Calculated properties

crystal; space group; system; method; remark; result; measured
polar Pca2₁ HfO2 containing Ho on 6.25% of cation sites together with compensating O-site vacancies on 1.56% of O sites; -; stress-free, one quasi-random Hf30Ho2O63 cell; DFT (PBEsol); not checked against measurements; "lattice constant a 5.242 Å; b-axis lattice constant 5.033 Å; unit-cell parameter c 5.070 Å"; -
AlN in the NaCl (B1) structure containing 25% zinc and 25% tin on the metal sites; -; stress-free, one quasi-random Al24Zn12Sn12N48 cell; r2SCAN meta-GGA; not checked against measurements; lattice constant a 4.279 Å; -
AlN, layered hexagonal, buckling suppressed by constraint, cation-site dopants Sr (8.33%) and Zr (8.33%); -; stress-free, one quasi-random Al40Sr4Zr4N48 cell; DFT-LDA; not checked against measurements; "lattice constant a 3.393 Å; unit-cell parameter c 4.291 Å"; -
AlN, layered hexagonal, buckling suppressed by constraint, cation-site dopants Ca (8.33%) and Ti (8.33%); -; clamped to the wurtzite phase's (0001) plane at -2% biaxial strain, one quasi-random Al40Ca4Ti4N48 cell; DFT-LDA; not checked against measurements; "lattice constant a 3.099 Å; unit-cell parameter c 4.516 Å"; -
rock salt Zn0.67Mg0.33O with Ga on 8.33% of the cation sites and compensating vacancies on 4.17% of the cation sites; -; stress-free, one quasi-random Zn26Mg16Ga4O48 cell; r²SCAN+rVV10; not checked against measurements; lattice constant a 4.224 Å; -
GaN in the NaCl (B1) structure containing 8.33% calcium and 8.33% tin on the metal sites; -; stress-free, one quasi-random Ga40Ca4Sn4N48 cell; DFT-LDA; not checked against measurements; lattice constant a 4.285 Å; -
polar Pca2₁ ZrO2 with cation-site fractions of 3.12% Si and 3.12% Sn; -; stress-free, one quasi-random Zr30SiSnO64 cell; DFT-LDA; not checked against measurements; "lattice constant a 5.224 Å; b-axis lattice constant 5.001 Å; unit-cell parameter c 5.020 Å"; -
polar orthorhombic (Pca21) ZrO2 with Y on 6.25% of the cation sites and Mo on 3.12% of the cation sites; -; stress-free, one quasi-random Zr29Y2MoO64 cell; HSE06 hybrid DFT; not checked against measurements; "lattice constant a 5.303 Å; b-axis lattice constant 5.075 Å; unit-cell parameter c 5.100 Å"; -
polar orthorhombic (Pca21) HfO2 with Sr on 3.12% of the cation sites and Ta on 6.25% of the cation sites; -; stress-free, one quasi-random Hf29Ta2SrO64 cell; DFT (PBEsol); not checked against measurements; "lattice constant a 5.237 Å; b-axis lattice constant 5.026 Å; unit-cell parameter c 5.053 Å"; -
WC; No. 187; WC-type structure, under a constant hydrostatic pressure of 8 GPa; DFT (PBEsol); -; "a 2.880 Å; c-axis length 2.813 Å"; WC (hexagonal, P-6m2) at ambient pressure: a = 2.9, c = 2.8 Å
rutile-phase TiO2 containing 1 Pb in place of Ti and 2 F in place of O per 16 formula units; -; lowest arrangement found, stress-free, space group C2, the ideal rutile cell's axes a ≤ b; DFT (PBEsol); "not checked against measurements; the rutile cell can't hold a distortion that may lower it"; "a 4.658 Å; b-axis length 4.658 Å; c-axis length 3.000 Å; Vf.u. 32.53 Å^3; greatest deviation of any interaxial angle from 90° 1.9 deg"; -
Zn0.67Mg0.33O in the NaCl (B1) structure with 8.33% aluminum on the metal sites and compensating metal vacancies on 4.17% of them; -; stress-free, one quasi-random Zn26Mg16Al4O48 cell; DFT-LDA; not checked against measurements; lattice constant a 4.171 Å; -
layered hexagonal (held flat) Zn0.67Mg0.33O with In on 12.5% of the cation sites and compensating vacancies on 6.25% of the cation sites; -; stress-free, one quasi-random Zn23Mg16In6O48 cell; r2SCAN meta-GGA; not checked against measurements; "lattice constant a 3.499 Å; unit-cell parameter c 4.388 Å"; -
zinc blende GaN co-doped with 8.33% Ca and 4.17% Nb on the cation sites; -; stress-free, one quasi-random Ga42Ca4Nb2N48 cell; DFT-LDA; not checked against measurements; lattice constant a 4.530 Å; -
anatase-phase TiO2/GeO2 superlattice with (100) interfaces; -; 3 and 1 cation planes in turn, stress-free, space group Pmma, the ideal anatase cell's axes; DFT-LDA; not checked against measurements; "a 3.702 Å; b-axis length 3.740 Å; c-axis length 9.427 Å; Vf.u. 32.63 Å^3"; -
ZnO, layered hexagonal, buckling suppressed by constraint, cation-site dopants Na (16.7%) and Y (16.7%); -; stress-free, one quasi-random Zn32Na8Y8O48 cell; DFT-LDA; not checked against measurements; "lattice constant a 3.507 Å; unit-cell parameter c 4.490 Å"; -
polar orthorhombic (Pca21) Hf0.5Zr0.5O2 with La on 12.5% of the cation sites and Mo on 6.25% of the cation sites; -; stress-free, one quasi-random Hf13Zr13La4Mo2O64 cell; HSE06 hybrid DFT; "not checked against measurements; the polar phase is strongly distorted"; "lattice constant a 5.402 Å; b-axis lattice constant 5.129 Å; unit-cell parameter c 5.156 Å"; -
AlN, layered hexagonal, buckling suppressed by constraint, cation-site dopants Be (4.17%) and Ti (4.17%); -; stress-free, one quasi-random Al44Be2Ti2N48 cell; DFT (PBEsol); not checked against measurements; "lattice constant a 3.292 Å; unit-cell parameter c 4.159 Å"; -
zinc blende Al0.75Sc0.25N co-doped with 2.08% Ca and 2.08% Si on the cation sites; -; stress-free, one quasi-random Al34Sc12SiCaN48 cell; DFT (PBEsol); not checked against measurements; lattice constant a 4.507 Å; -
rock salt AlN with Hf on 2.08% of the cation sites and C on 2.08% of the anion sites; -; stress-free, one quasi-random Al47HfCN47 cell; DFT (PBEsol); not checked against measurements; lattice constant a 4.066 Å; -